Computed values

Task: estimate the r²SCAN result for C on Si's site next to S on Si's site in diamond cubic Si [Fd-3m] (charge 0, C3v symmetry, atom: the defect's S, with 3 Si as neighbours).
Answer: single-atom (Einstein) wavenumber (stiffest axis, with all other atoms held) 287 cm-1, single-atom (Einstein) wavenumber (middle axis, with all other atoms held) 286 cm-1 and single-atom (Einstein) wavenumber (softest axis, with all other atoms held) 205 cm-1

Q: What does r2SCAN+rVV10 give for SiMe3(NMe2) adsorbed on Ge(100)-(2×1), with one OH and one H on each dimer, and every OH on the same side of the row (coverage 0.78 per nm², intact)?
A: The net Bader charge on the adsorbate is 0.06 e and the vacuum level shift on adsorption is -0.44 eV.